Calculated properties

| Compound | Symmetry | Case | Method | Remark | Result | experiment |
|---|---|---|---|---|---|---|
| NiPdZrGe | F4̄3m, no. 216 | - | r2SCAN+rVV10 | - | density of states within about 0.2 eV of the Fermi level 0.457 states/eV per atom; mean Fermi velocity 4.298 10⁵ m/s | - |
| WNbGe | P6̄2m, no. 189 | - | HSE03 | - | density of states within about 0.2 eV of the Fermi level 0.280 states/eV per atom | - |
| GaHg₃La₄ | R3̄m, no. 166 | - | r2SCAN | - | density of states within about 0.2 eV of the Fermi level 1.302 states/eV per atom | - |
| Ta₄Si₂CN | P3̄m1, no. 164 | - | TPSS | - | density of states within about 0.2 eV of the Fermi level 0.368 states/eV per atom | - |
| AuMoZr₂ | Fm3̄m, no. 225 | biaxial ε_∥ = +3%, (001) plane | r2SCAN | - | density of states within about 0.2 eV of the Fermi level 0.808 states/eV per atom; mean Fermi velocity 3.859 10⁵ m/s; energy relative to the unstrained cell 19.84 meV/atom; mean in-plane stress, positive in tension 5.748 GPa | - |
| Co₄NbSc | F4̄3m, no. 216 | biaxial ε_∥ = -1%, (110) plane | rMS-RPBEl | - | density of states within about 0.2 eV of the Fermi level 1.254 states/eV per atom; energy relative to the unstrained cell 3.198 meV/atom; mean in-plane stress, positive in tension -3.946 GPa | - |
| YIrCoO6 | P312 | - | LDA | not the ground state | density of states within about 0.2 eV of the Fermi level 0.646 states/eV per atom; spin polarisation near the Fermi level -4.26 %; largest spin moment on one atom 0.914 μB | - |
| anti-CdCl2-type diyttrium carbide | - | biaxial ε_∥ = +1.6%, (0001) plane | optB88-vdW | - | density of states within about 0.2 eV of the Fermi level 0.957 states/eV per atom; mean Fermi velocity 2.009 10⁵ m/s; energy relative to the unstrained cell 6.456 meV/atom; mean in-plane stress, positive in tension 2.841 GPa | - |
| VPt3 | Pm-3m | -3% uniaxial strain along [001] | r2SCAN | - | density of states within about 0.2 eV of the Fermi level 0.943 states/eV per atom; mean Fermi velocity 2.909 10⁵ m/s; spin polarisation near the Fermi level 61.63 %; largest spin moment on one atom 1.726 μB; energy relative to the unstrained cell 10.37 meV/atom; uniaxial stress, positive in tension -7.210 GPa | unstrained VPt3 (phase not stated): ordered moment 1 μB (for V, 1.7 K, atomically ordered) |
| CuIn | C2/m | - | r2SCAN | - | density of states within about 0.2 eV of the Fermi level 0.240 states/eV per atom; mean Fermi velocity 11.53 10⁵ m/s | - |
| AuCu | Pm-3m | - | OFR2 | - | density of states within about 0.2 eV of the Fermi level 0.300 states/eV per atom | - |
| Ru₂SiP | P4/mmm, no. 123 | - | HSE06 | - | density of states within about 0.2 eV of the Fermi level 0.339 states/eV per atom | - |
| NbZrPb₂O₆ | R3m, no. 160 | - | AM05 | - | density of states within about 0.2 eV of the Fermi level 0.390 states/eV per atom | - |
| RhCuAs | F-43m | - | r2SCAN | - | density of states within about 0.2 eV of the Fermi level 0.623 states/eV per atom; mean Fermi velocity 6.296 10⁵ m/s; Drude plasma energy (mean over directions) 6.956 eV; resistivity times mean free path, ρλ (mean over directions) 7.190 10⁻¹⁶ Ω m² | - |
| Au₃Mg₂Ca | P4/mmm, no. 123 | - | rMS-RPBEl | - | density of states within about 0.2 eV of the Fermi level 0.352 states/eV per atom | - |
| AlGaNi₂ | P6₃/mmc, no. 194 | - | AM05 | - | density of states within about 0.2 eV of the Fermi level 0.448 states/eV per atom | - |